crystal; space group; case; method; calculated band gap [eV]
NaAlSe₂ (sodium aluminum selenide); C2, monoclinic; -1.2% uniaxial strain along [010]; DFT (PBEsol); 2.69